Simulation summary

With r2SCAN, we obtain for ScOCl in R-3m an enthalpy of formation of -3.27 eV per atom. In the lab, ScOCl (Pmmn) shows a formation enthalpy of -957.3 kJ/mol (298 K).
With r2SCAN, we obtain for Tl2AlBS4 in C2 an enthalpy of formation of -0.73 eV per atom.